r2SCAN run on FrRb2Ag3As2 (R-3m) (remark: without LO-TO splitting) finished: top optical phonon = 229 cm-1
r2SCAN run on Sr2AgMg (Amm2) finished: energy of formation = -0.14 eV/atom
r2SCAN run on CsKWO2F4 (Cm), biaxial ε_∥ = +1.5%, (001) plane finished: static permittivity = 9.4
SevenNet-0 (machine-learned potential) run on RbCsTe (P4/nmm) finished: elastic constant C44 = 4.71 GPa, Poisson's ratio (Hill average) = 0.238, longitudinal speed of sound in a polycrystal = 1.745 km/s, transverse speed of sound in a polycrystal = 1.023 km/s, elastic Debye temperature = 89.38 K
SOGGA11 run on ordered YTa0.5Nb0.5O4 (P2) (remark: doubtful: this method may have relaxed the cell to another structure than the given one) finished: highest zone-centre vibration of the computed cell = 788.1 cm⁻¹, energy of mixing from YTaO4 and YNbO4 in the P2/c structure = 1.641 meV/atom
HSE06 run on TaNbAs2P2 (P-1) finished: energy of mixing from NbAsP and TaAsP in the C2/m structure = -0.744 meV/atom
PET-OMat-S (machine-learned potential) run on Ni5PdCu2 (I4/mmm) finished: energy of formation = 0.04 eV/atom
r2SCAN run on HfMo2SiC4 (P3m1) (remark: doubtful: two programs disagree under PBEsol) finished: lattice constant c = 10.47 Å
HSE06 run on Ca2NbN3 (C2/c) finished: volume = 15.3 Å³/atom
HSE06 run on MgHf3N4 (Pm-3m), +3.6% [001]/[110] shear strain finished: computed band gap = 0.00 eV
HISS run on magnesium pyrovanadate (P-1), +0.8% strain applied along the [100] axis finished: computed smallest direct gap = 5.022 eV
HSE06+BSE run on AlBF4 (I-42m), on the lattice of GaBF4 finished: binding energy of the lowest direct exciton = 1.068 eV, energy of the lowest bright exciton = 3.940 eV, refractive index at 589 nm with excitons = 1.855
sX-LDA run on Ge6Se2Te3S (C2), in the unit cell of Sn6Se2Te3S finished: computed band gap = 0.76 eV
PBEsol run on LuTeCl (P4/nmm) finished: mean electron mass = 0.35 m_e
PET-MAD-S 1.6 (machine-learned potential) run on ordered In0.2Ga0.2Al0.6P (R3m) finished: volume = 21.5 Å³/atom
PBEsol+SOC run on LiVI3 (P63/mmc) (remark: not the ground state) finished: largest spin moment on one atom = 2.603 μB, largest orbital moment on one atom, in size = 0.026 μB
PBEsol run on ordered Sr0.5Ca0.5IrSi (P4mm) finished: phonon-limited resistivity at 300 K = 33.3 μΩ cm
SCAN+rVV10 run on wurtz-stannite Ag2ZnSiS4 finished: mean electron mass = 0.22 m_e
HSE06 run on ZnIn2SiN4 (I-42m) finished: density = 6.197 g/cm³, mean distance to the nearest neighbour = 1.897 Å, lattice constant a = 4.716 Å, lattice constant c = 9.136 Å, mean distance from the Si site to its 4 nearest neighbours = 1.761 Å
r2SCAN run on Zn3Hg3Se5Te (P3m1) finished: volume = 26.9 Å³/atom
HSE06 run on CsMgZn3Bi3 (Pmm2) finished: energy of formation = -0.21 eV/atom
r2SCAN+D3(BJ) run on Ti3Mo3IrAl (R3) finished: density of states within about 0.2 eV of the Fermi level = 0.680 states/eV per atom
HSE06 run on SrAuSi (P63/mmc) finished: volume = 24.7 Å³/atom
HSE06 run on ScGaBi2S6 (Pm) finished: mean distance from Sc to its 6 nearest neighbours = 2.576 Å, mean distance from Ga to its 6 nearest neighbours = 2.503 Å